Calculations on the (11-20) face of dititanium carbide (Ti2C) (space group R-3m) (film 7.7 angstroms in thickness) with DFT-PBE yield a workfunction of 3.1 eV.

Calculations on a (001)-oriented MgHf2O5 surface (space group Cmcm) (film 15.7 angstroms in thickness) with PBE0@PBE yield a valence band maximum below the vacuum level of 7.1 eV.

Calculations on Au4In7Sn (space group P-43m) with DFT-PBE yield a near-Fermi-level density of states (DOS, window half-width ≈ 0.4 eV) of 0.361 states/eV per atom.

Calculations on AgAl5 (space group P2/m) with EAM (force field) yield an average volume per atom of 17 Å³ per atom.

Calculations on the (010) face of sinoite (disilicon dinitride oxide) (film 11.1 angstroms in thickness) with DFT-PBE yield a nearest-neighbor distance averaged over all atoms of 1.661 angstrom, a slab thickness between the outermost nuclei of 9.770 angstrom and a min. internuclear distance of 1.612 angstrom.

With DFT-PBEsol, we obtain for a (110)-oriented InGaP2 surface (space group Pmn21) (film 10.7 angstroms in thickness) an electron affinity χ of 3.5 eV.

Calculations on a (100)-oriented LaSbTe surface (space group P4/nmm) (film 10.9 angstroms in thickness) with DFT-PBEsol (remark: doubtful) yield a near-Fermi-level density of states (DOS, window half-width ≈ 0.2 eV) of 0.452 states/eV per atom.

Calculations on δ-tungsten mononitride (space group P-6m2) with DFT-r2SCAN (remark: doubtful: it includes the strain energy of another functional's geometry) yield an E_f of -0.2 eV/atom. Experiment gives it a formation enthalpy of -24.5 kJ/mol (δ, WC-type, 298 K).

With DFT-PBE, we obtain for B on the Si site (B_Si) (site 2 of 2) in GeSi5N8 (space group I-4) (1/20 substitution) a total magnetization of the cell of 1 μB and a largest local spin magnetic moment μ_spin of 0.059 μB.

Calculations on neutral antisite Al on the Rh sublattice (Al_Rh) in RhAl3 (space group Pm-3m) (supercell of 32 atoms) with DFT-PBE yield a near-Fermi-level density of states (DOS, window half-width ≈ 0.4 eV) of 0.323 states/eV per atom.

Calculations on the (11-20) surface of CdMnTe2 (space group P-3m1) (6.2 Å film) with revPBE yield a workfunction of 4.6 eV.

With HSE06@PBE, we obtain for the (11-20) surface of CaCd2As2 (space group P-3m1) (6.7 Å film) a calculated bandgap of 0.7 eV.

With DFT-PBE, we obtain for the (10-10) face of silicon carbide (SiC) (space group P63/mmc) (film 5.0 angstroms in thickness) a valence band maximum below the vacuum level of 5.8 eV. As measured, SiC (phase not stated) has an ionisation energy of 6.46 eV (p-type; sum of electron affinity and band gap).

With DFT-PBEsol, we obtain for a (010)-oriented Cd2HgSTe2 surface (space group Imm2) (film 8.9 angstroms in thickness) a valence band maximum below the vacuum level of 5.3 eV.

Calculations on GaAlSeS2 (space group Cm) with DFT-PBE (remark: doubtful) yield a direction-averaged hole mass mh (harmonic mean) of 0.890 mₑ.

With r2SCAN+rVV10, we obtain for a (11-20)-oriented SrAu2 surface (space group P6/mmm) (film 7.2 angstroms in thickness) (remark: doubtful: it includes the strain energy of another functional's geometry) a specific surface energy of 1.0 J m⁻².